Fe4Ga [I4/m], (110) surface, ending in Fe over Fe, Fe and Fe / r2SCAN meta-GGA / workfunction 3.92 eV